DFT results

According to PBE, Ag2BrCl2Li [P3m1, trigonal] (+1.5% biaxial strain in the (0001) plane) (remark: doubtful) has a mh* (harmonic average over directions) of 0.899 m0.
According to r2SCAN, calcite-type CMnO3 (-0.5% biaxial strain in the (10-10) plane) (remark: doubtful) has a mh* (harmonic average over directions) of 3.710 m0.